Simulation summary

We ran r²SCAN+SOC on a (110) slab of orthorhombic AgCa2 (space group Pnma, no. 62) (7.1 Å film) (remark: doubtful: it includes the strain energy of another functional's geometry) and found that its surface energy is 0.7 J/m².

We ran DFT-r2SCAN on a (11-20) slab of trigonal BaGa2Pt2Sr (space group P-3m1, no. 164) (6.5 Å film) and found that its surface energy is 0.9 J/m².